At the r2SCAN+rVV10 level, oxygen on the sulfur site (O_S) in Cs3RbS2 (P-4m2, #115) (substituted fraction x = 1/16) shows an energy of substitution of 0.82 eV. At the PBEsol level, WCo8 (I4/mmm, #139) shows a DOS near EF (about ±0.4 eV) of 1.263 states/eV per atom, a DOS spin polarization near EF of -43.76 % and a maximum atom-resolved spin moment of 1.287 μ_B. At the r2SCAN level, sulfur on the chlorine site (S_Cl) (site 3 of 3) in a sheet of VNICl3 (5.56% S substitution) shows a separation of the outermost nuclei along the surface normal of 5.787 angstrom, an average nearest-neighbor distance at the doped site of 2.141 angstrom and a change in the in-plane area per atom of 0.037 %. According to SevenNet-0 (machine-learned potential), cesium on the potassium site (Cs_K) (site 2 of 2) in K2NaSbCl6 (R3, #146) (substituted fraction x = 1/8) has an energy of substitution of -0.15 eV. At the r2SCAN level, YBO2Se (100) (Cmc21, #36) (film 8.4 angstroms in thickness) shows an electron affinity of 2.24 eV. According to v2-sregTM, Ru5Rh4Pt (Pm, #6) has a DOS near EF (about ±0.4 eV) of 1.186 states/eV per atom. At the r2SCAN level, c-BP (110) (film 14.4 angstroms in thickness) shows a mean NN distance of 1.939 angstrom, a film thickness measured between the outermost atomic centers of 13.09 angstrom and a shortest interatomic distance d_min of 1.890 angstrom. At the r2SCAN+SOC level, CdSnSb2 (110) (I-42d, #122) (film 18.4 angstroms in thickness) shows an electron affinity of 4.39 eV. According to HSE06, In4GaTe4Se (100) (Imm2, #44) (film 8.5 angstroms in thickness) has a DOS near EF (about ±0.2 eV) of 0.358 states/eV per atom. According to r2SCAN, Ir4Sb3AsS4 (R3) has a computed band gap of 1.40 eV. According to HSE06, the (010) surface of Cs2WO2F4 (C2/m) (12.3 Å film) has a mean NN distance of 2.122 angstrom, a film thickness measured between the outermost atomic centers of 11.91 angstrom and a shortest interatomic distance d_min of 1.796 angstrom. At the r2SCAN level, Mo2CoNi2Si4 (11-20) (P-3m1, #164) (film 5.6 angstroms in thickness) shows a surface formation energy of 1.96 J/m².